## orthorhombic MgHN (space group Ama2)
GW (G0W0@r²SCAN) results
calculated largest spacing between adjacent energy levels near the Fermi level: 4.476 eV
calculated ε(lowest unoccupied) − ε(highest occupied): 4.476 eV

## triclinic Sr2B2S5 (space group P1), Ag at the Sr position (8-fold site), 1 in 8
DD-r²SCANH results
calculated largest spacing between adjacent energy levels near the Fermi level: 2.658 eV
calculated ε(lowest unoccupied) − ε(highest occupied): 1.820 eV
net spin magnetization integrated over the cell: 1 μB
maximum local spin moment: 0.222 μB

## monoclinic ordered Mg0.125Cd0.25Zn0.625O (space group Pm), neutral Cd vacancy defect (site 1 of 2), 32-atom cell
r2SCAN meta-GGA results
mean radial displacement of the defect's first coordination shell (positive outward): 0.069 Å
max. displacement of host atoms: 0.123 Å

## hexagonal Co2NiGe2 (11-20) (space group P-6m2), 5.8 Å film
r²SCAN+rVV10 results
remark: not the ground state
specific surface energy: 1.74 J m⁻²

## Ti2TaRu3 (space group Cmmm), (100) surface, 8.7 Å film
DFT-LDA results
calculated band gap: 0.00 eV

## monoclinic CaLi2I4 (110) (space group C2/m), 8.6 Å film
HSE12s results
ionization potential: 7.22 eV

## rhombohedral GaTi2N (space group R3m)
r2SCAN meta-GGA results
lattice parameter along the a axis: 2.984 Å
c lattice constant: 20.09 Å
theoretical density: 5.771 g cm⁻³
mean nearest-neighbour (NN) spacing: 2.249 Å
minimum atomic pair distance r_min: 2.067 Å
expt.: GaTi2N (hexagonal, P63/mmc): density = 5.75 g/cm³ (from lattice parameters)

## Cu2RhI6 (space group R-3)
PBEsol+DMFT results
max. long-lived d moment (PM state): 0.000 μB
largest instantaneous d-shell magnetic moment: 1.120 μB
m*/m_band: 1.003

## La4InTe3 (space group I4/mmm), (100) surface, 6.4 Å film
MACE-MPA-0 (machine-learned potential) results
specific surface energy: 0.44 J m⁻²

## monoclinic tin(II) oxalate (space group C2/c), P at the C position, 1 in 12
DFT-LDA results
calculated largest spacing between adjacent energy levels near the Fermi level: 1.101 eV
calculated ε(lowest unoccupied) − ε(highest occupied): 0.351 eV

## RuIr3O8 (space group R-3), neutral Ru-on-Ir antisite, 24-atom cell, from the pure elements
vdW-DF2 results
remark: doubtful: it includes the strain energy of another functional's geometry
defect formation enthalpy ΔH_f: -1.03 eV

## monoclinic HfY2MgO6 (space group P2_1/c), P at the O position (site 3 of 3), 1 in 24
r²SCAN+D3(BJ)-ATM results
net spin magnetization integrated over the cell: 1 μB
maximum local spin moment: 0.468 μB

## tetragonal AlCo2Ta2 (space group P4/mbm)
r2SCAN meta-GGA results
lattice parameter along the a axis: 6.817 Å
c lattice constant: 3.063 Å
theoretical density: 11.82 g cm⁻³
mean nearest-neighbour (NN) spacing: 2.504 Å
minimum atomic pair distance r_min: 2.461 Å

## tetragonal Ca2B2SiO7 (100) (space group P-42_1m), 7.1 Å film
HSEsol results
EA: 0.96 eV

## rhombohedral IGZO (space group R3m)
mBJ results
calculated largest spacing between adjacent energy levels near the Fermi level: 2.870 eV
calculated ε(lowest unoccupied) − ε(highest occupied): 2.870 eV
expt.: InGaZnO4 (R-3m): band gap = 3.5 eV (single crystal)

## Pb6Cd2SeTe7 (space group Pm), neutral Pb-on-Cd antisite (next to 6 Te), 32-atom cell, from the pure elements
r2SCAN meta-GGA results
defect formation enthalpy ΔH_f: -0.15 eV